Computed values

crystal & symmetry & system & method & remark & result \\
\hline
zincblende ZnSe & F-43m, #216 & $\mathrm{Ga_{Zn}}$ center, charge +1, no free-carrier scattering, 1e20 defects/cm³ & r²SCAN + T-matrix and Boltzmann transport & this method missed its lab check on dopants that give free carriers; the defect's scattering is probably a little low & κ$_{lat}$ at room temperature with boundary scattering (L = 20 nm) 3.96 W m-1 K-1; κ$_{lat}$ at room temperature with boundary scattering (L = 100 nm) 7.93 W m-1 K-1; κ$_{lat}$ at room temperature with boundary scattering (L = 1000 nm) 13.4 W m-1 K-1 \\
CdI2-type HfS$_2$ & - & $\mathrm{F_{S}}$ center & DFT-HSE06 & a less sure level; may be too deep; this method missed its lab check & transition level ε(1+/0) measured down from the CBM 0.09 eV \\
amorphous In-Ga-Zn-O (In:Ga:Zn = 3:1:1) & - & O atom (neighbours Zn at 2.06 Å (which has 4 O), In at 2.14 Å (6 O), In at 2.20 Å (5 O), In at 2.22 Å (5 O); 2.68 Å from the defect) at an O vacancy (charge +2; the missing O was bonded to 2 In and 2 Zn; nearest metals Zn at 2.2 Å, In at 2.5 Å, Zn at 2.6 Å, In at 2.7 Å and Zn at 3.6 Å) & LAK with a full core hole on r²SCAN geometries & such values missed their lab check; a learned potential made the glass & shift in the O K-edge absorption threshold with respect to the same atom without the defect -0.32 eV; ΔE$_{centroid}$ (O K-edge XAS, relative to the same atom without the defect) -0.14 eV \\
bare Si$_{0.5}$Ge$_{0.5}$(100) slab with surface dimers buckled in a p(2 × 2) pattern & - & C atom (bonded to H and 2 C; one of 5 alike) of intact adsorbed aniline, coverage 0.82 per nm² & r²SCAN+rVV10 & one random arrangement of the alloy & r(C-H) 1.08 Å; d(C–C) 1.39 Å; vertical offset Δz from the highest non-H atom of the pre-adsorption surface 3.6 Å \\
gallium zinc oxide (amorphous, 5 Ga per 1 Zn) & - & Ga atom (bonded to 4 O; 3.33 Å from the defect) at an O vacancy holding two H (charge 0; as two H on metals; the missing O was bonded to 2 Ga and 1 Zn; nearest metals Ga at 1.7 Å, Ga at 1.9 Å, Zn at 2.0 Å, Ga at 3.0 Å and Ga at 3.2 Å) & DFT-r2SCAN & such values missed their lab check; a learned potential made the glass & C_Q(⁷¹Ga) 21.5 MHz; asymmetry parameter η of the electric field gradient tensor 0.68 \\
YSi & Cmcm & randomly placed Si vacancies, 6.2 per 100 lattice sites, or 12% of the Si sites, begun with parallel moments, atoms at rest, averaged over directions & PBEsol + Kubo-Greenwood & relaxed without spin & spin-up residual resistivity (spin parallel to the initial moments) 270 μΩ-cm; ρ$_0$↓ (↓ = spin antiparallel to the starting moments) 270 μΩ-cm \\
gas-phase reaction WH$_2$F$_4$ + H$_2$ → WH$_3$F$_3$ + HF & - & - & r²SCAN-D4 on a saddle from the learned potential OrbMol-v2 & not checked against measurements; DFT didn't confirm this saddle & electronic energy of the singlet transition state relative to the separated reactants 91.8 kJ/mol \\
H loss from Si$_3$H$_8$* to give SiH$_3$SiHSiH$_3$* and H* on the Si-terminated (10-12) facet of TaSi$_2$ already carrying 15.7 F adatoms per nm² & - & 1.53 nm² cell & harmonic transition-state theory on r²SCAN+rVV10//rev-vdW-DF2 & the same calculation in rev-vdW-DF2 missed its lab check on clean surfaces' barriers; the surface itself rearranges; the layer rearranges into a lower form than its reference; an adsorbed state may be short-lived; it may split as it lands; the layer has a lower arrangement that the search missed; counts from the reactant's rearranged layer; the top may be too high, as its layer is in a higher form than the reactant's; the search may have missed a lower arrangement of the layer; may include a further rebuilding of the surface & log10 k$_{fwd}$ (s⁻¹) at 200 °C -0.4; log10 k$_{fwd}$ (s⁻¹) at 300 °C 1.7; log10 k$_{fwd}$ (s⁻¹) at 400 °C 3.3 \\
hydroxylated bixbyite In$_2$O$_3$(111) surface with 3.4 bridging OH groups per nm² & - & O atom (in HOZn; bonded to H and Zn; accepting an H bond from O) of the adsorbed product of the step O-ZnEt* + H2O → O-Zn(OH)* + C2H6 (earlier: ZnEt2 binds at O-H and loses Et as C2H6), coverage 0.56 per nm² & HSE06 ΔSCF on r²SCAN+rVV10 geometries & its lab check passed, but had no case like this; the product may have lower forms & E$_B$(O 1s) (adsorbate-free surface E$_{vac}$ = 0, calibrated to one experimental line) 536.12 eV; O 1s BE shift from the substrate signal 2.30 eV \\
diamond cubic Si & Fd-3m, #227 & $\mathrm{N_{Si}}$–$\mathrm{Au_{Si}}$ complex, net spin 2 μB at charge 0 and 1 μB at charge -1 & HSE06 + one-dimensional multiphonon theory & the spin is unsure; from an extrapolated curve; such values missed their lab check badly, and real capture can be far faster & σ$_n$(T = 300 K) for direct multiphonon capture of an electron at a defect of charge 0 1.7e-18 cm²; σ$_n$(T = 150 K) for direct multiphonon capture of an electron at a defect of charge 0 1.7e-19 cm²; σ$_n$(T = 450 K) for direct multiphonon capture of an electron at a defect of charge 0 4.6e-18 cm²; direct multiphonon electron capture coefficient at room temperature for the defect in charge state 0 3.6e-11 cm³/s; activation energy of the electron capture cross-section near 300 K, charge state 0 0.07 eV \\
ScF3(100) at its fivefold site & - & reaction Sc* + 3 F* + 3 Htfac(g) → Sc vacancy + Sc(tfac)3(g) + 3 HF(g) (tfac = trifluoroacetylacetonate) at a top Sc atom (originally bonded to 5 F), 1.62 nm² cell & ωB97M-V//r²SCAN+rVV10 & r2SCAN+rVV10 missed its lab check on which materials etch; includes a rearrangement of the surface; the vacancy's form may be peculiar to r2SCAN+rVV10 & energy of the overall reaction per atom removed 3.78 eV \\
diamond(111) with one H on each top C atom & - & etch step (*C)3CH + HF(g) → (*C)3CF + H2(g) (HF replacing H), 0.88 nm² cell & HSE06-D3(BJ)//r²SCAN+rVV10 & its k-points omit Γ, so the gap may be too wide & lowest unoccupied eigenvalue of the reacted slab, referenced to the vacuum level, with no gas-phase products present -0.92 eV \\